Simulation summary

crystal  case  functional  remark  ¹⁷O quadrupolar coupling constant C_Q [MHz]
amorphous In-Ga-Zn oxide (In:Ga:Zn = 2:1:2)  O atom (bonded to 1 Ga and 2 Zn at 1.86 to 1.94 Å), defect-free, quenched sample 5  r²SCAN with semicore states  such values missed their lab check; a learned potential made the glass  4.06